Q: What does r²SCAN give for oxygen vacancy (V_O) in the vicinity of the Al$_{2}$O$_{3}$/In$_{0.5}$Ga$_{0.5}$As(110) interface (within the amorphous Al$_{2}$O$_{3}$ network, 0.3 Å beyond interface 1, where the upper (110) surface of In$_{0.5}$Ga$_{0.5}$As joins it) (remark: one site in one model; one charge is only metastable; includes a wider rearrangement of the stack; the carrier is trapped on other atoms nearby; the same calculation in HSE06 missed its lab check)?
A: The +1/0 trap level above the In$_{0.5}$Ga$_{0.5}$As valence band edge is -0.26 eV.